Calculated properties

## CsBr3 in Pnma, Se substituting for Br (4-fold site), 1 in 24
r2SCAN+D3(BJ) results
total spin moment per cell: 1 μB
highest spin moment of any atom: 0.421 μB

## SrPdBi₂O₆ in #146, substitutional silicon impurity at the bismuth site (Si_Bi) (site 2 of 2), 1-in-8 replacement
SCAN+rVV10 results
total spin moment per cell: 1 μB
highest spin moment of any atom: 0.217 μB

## PNO in #24, neutral phosphorus monovacancy (V_P), cell size N_atoms = 48
vdW-DF results
total spin moment per cell: 1 μB
highest spin moment of any atom: 0.317 μB

## RbAlC2O6 in R-3, Ge substituting for Al, 1 in 4
r2SCAN+rVV10 results
total spin moment per cell: 1 μB
highest spin moment of any atom: 0.285 μB

## Mg₂SiO₄ in #164, substitutional iridium impurity at the magnesium site (Ir_Mg) (site 1 of 2), 1-in-12 replacement
DFT (LDA) results
total spin moment per cell: 1 μB
highest spin moment of any atom: 0.761 μB

## monoclinic Ba₂BiTaO₆, substitutional nickel impurity at the bismuth site (Ni_Bi), 1-in-4 replacement
DFT-PBEsol results
remark: doubtful: the moment doesn't fit the electron count, so bands are partly filled on this k-mesh
total spin moment per cell: 1.891 μB
highest spin moment of any atom: 1.576 μB

## LiNbO3-type ZnSnO₃, substitutional sodium impurity at the tin site (Na_Sn), doped with 12.5% sodium
DFT-PBEsol results
total spin moment per cell: 3 μB
highest spin moment of any atom: 0.212 μB

## CaY2O4 in Cmcm, V substituting for Y, 1 in 8
WC results
total spin moment per cell: 2 μB
highest spin moment of any atom: 1.740 μB

## BaBiO₃ in #146, neutral barium monovacancy (V_Ba) (site 2 of 2), cell size N_atoms = 30
PBEsol+D3(BJ) results
remark: doubtful
total spin moment per cell: 0.250 μB
highest spin moment of any atom: 0.039 μB

## CrGaB₂O₆ in #148, neutral gallium monovacancy (V_Ga), cell size N_atoms = 40
LAK results
total spin moment per cell: 9 μB
highest spin moment of any atom: 2.856 μB

## chalcopyrite AgAlS₂ in #122, substitutional tungsten impurity at the aluminum site (W_Al), 1-in-10 replacement
DFT (LDA) results
total spin moment per cell: 1.065 μB
highest spin moment of any atom: 0.692 μB

## VOF₂ in #9, substitutional chromium impurity at the vanadium site (Cr_V), 1-in-8 replacement
DFT-PBEsol results
total spin moment per cell: 9 μB
highest spin moment of any atom: 2.196 μB